Nb2Mo2S3Se5 (Cm), 2D sheet, 1L
functional: HISS
theoretical smallest direct gap: 0.650 eV

Li3AcBi2(11-20) surface (P-3m1), 9.5 Å thick film
functional: HSE06 hybrid DFT
theoretical smallest direct gap: 1.145 eV

InAl4Sb5(1 0 0) surface (I-4), 19.7 Å thick film
functional: HSE06 hybrid DFT
theoretical smallest direct gap: 0.924 eV

Cs2RbGaF6 (Fm-3m), (110) surface, 12.9 Å film
functional: DFT (PBEsol)
theoretical smallest direct gap: 5.354 eV

laurionite-type SrHOI(0 1 0) surface, 4.2 Å thick film
functional: DFT (PBEsol)
theoretical smallest direct gap: 4.143 eV

H3OBr (R3m), 2D sheet, 3-layer
functional: HSE06+D3
theoretical smallest direct gap: 5.311 eV

WSTe (R3m), sheet, 2 layers
functional: GW (G₀W₀@r2SCAN)
theoretical smallest direct gap: 2.287 eV

Mg2CdZnSe4(0 1 0) surface (Cm), 4.2 Å thick film
functional: HSE06 hybrid DFT
theoretical smallest direct gap: 3.642 eV

tin(II) bromide (SnBr2) (P6_3/m), (0001) face, 8.8 Å thick film
functional: HSE12s
theoretical smallest direct gap: 3.689 eV
expt.: bulk SnBr2 (Pnma): band gap 3.4 eV

Hf3TiS4Se4 (Cm), 2D sheet, 2-layer
functional: rev-vdW-DF2
theoretical smallest direct gap: 0.226 eV

WMoS3Se (P2/m)
functional: HSE06+D3
theoretical smallest direct gap: 1.935 eV
hole mass (harmonic mean over directions): 0.764 m_e

K3NbSe2Te2(1 1 0) surface (Fmm2), 20.2 Å thick film
functional: HISS
theoretical smallest direct gap: 2.327 eV

BaLaCuS3 (P21/m), (010) surface, 6.1 Å film
functional: r2SCAN meta-GGA
theoretical smallest direct gap: 1.252 eV

ScTe4, (100) slab, slab thickness of about 13 Å
functional: DFT (PBEsol)
theoretical smallest direct gap: 0.242 eV

Na2CdSnS4 (I-4)
functional: DFT (PBEsol)
theoretical smallest direct gap: 1.887 eV

KGaH2(0 0 1) surface (Cmcm), 18.0 Å thick film
functional: HSE06 hybrid DFT
remark: doubtful: the gap is so narrow that the bands may be crossed or inverted
theoretical smallest direct gap: 0.298 eV